Computed values

formula; symmetry; system; method; remark; work function φ [eV]
GdFe2B2(100) surface; I4/mmm, no. 139; slab thickness = 3.6 Å; r²SCAN; -; 2.9
Mg2PtAg3O6(100) surface; C2/m, no. 12; slab thickness = 7.6 Å; r²SCAN; -; 5.7
3R-CaGe2(11-20) surface; -; slab thickness = 7.9 Å; GGA-PBEsol; -; 3.6
Hf4CoAg(110) surface; P4/mmm, no. 123; slab thickness = 4.5 Å; r²SCAN; doubtful; 3.9
BaMg2Si2; I4/mmm; (100) surface, 9.2 Å film; GGA-PBEsol; -; 3.2
Zr3Ta2C5(100) surface; C2/m, no. 12; slab thickness = 18.7 Å; AM05; -; 4.2
TbPd2Sn; Fm-3m; (110) surface, 9.5 Å film; GGA-PBEsol; -; 3.3
MoRh5Ga4(110) surface; P4/mmm, no. 123; slab thickness = 8.1 Å; GGA-PBEsol; -; 4.8
In2S2Se; -; selenium-site antimony (Sb_Se) in a sheet, doped with 25% antimony; MS0; doubtful; 6.0
PdAuIn2(110) surface; P4/mmm, no. 123; slab thickness = 9.4 Å; HSE12; doubtful: the k-mesh, or the interpolation on it, may be too coarse; 4.5
TiIn(100) surface; Pmma, no. 51; slab thickness = 9.7 Å; HSEsol; -; 4.3
CoPtCu4; P-3m1; (10-10) surface, 4.5 Å film; HSE12s; doubtful; 4.6
ZrSnTe4; P2/m, no. 10; 2D sheet, 2-layer; rVV10; -; 5.4
full-Heusler MnFe2Ge(110) surface; -; slab thickness = 7.9 Å; GGA-PBEsol; doubtful; 4.7
WC-type RuB(11-20) surface; -; slab thickness = 8.5 Å; WC; -; 4.4
Hf3Pd5(110) surface; P4/mmm, no. 123; slab thickness = 9.6 Å; r2SCAN+D3(BJ)-ATM; -; 4.2
HfTiNi2Si2(11-20) surface; R3m, no. 160; slab thickness = 6.0 Å; LDA; -; 4.4
Sc3Rh2Ag(110) surface; P4/mmm, no. 123; slab thickness = 9.0 Å; GGA-PBEsol; -; 3.9
CaMgAu2(11-20) surface; R-3m, no. 166; slab thickness = 7.0 Å; GGA-PBEsol; -; 3.2
Mn3Ru2CoAs3(010) surface; Amm2, no. 38; slab thickness = 11.0 Å; GGA-PBEsol; -; 4.3
YRh2Ga2(100) surface; P4/nmm, no. 129; slab thickness = 8.4 Å; r²SCAN; -; 4.0
Ta9Nb2(110) surface; C2/m, no. 12; slab thickness = 8.9 Å; rev-vdW-DF2; -; 4.4
YCoGe2; Cmcm; (001) surface, 6.1 Å film; SOGGA; -; 4.2
Ti5Ta(10-10) surface; P-62m, no. 189; slab thickness = 13.0 Å; GGA-PBEsol; -; 3.3